Computed values

hexagonal Ru (P63/mmc, hexagonal), Si adatom on the (0001) surface, fcc-hollow Si midway across the terrace with 3 bonds to terrace Ru, line density 1 Si per 8.1 Å of step, close-packed B step (triangular riser), non-reconstructed (01-19) vicinal face, A-B step alternation, 10.5 Å mean terrace width | GGA-PBEsol (remark: not checked against measurements; on a coarse k-mesh; may be a saddle) | energy relative to the most stable mid-terrace site 0.32 eV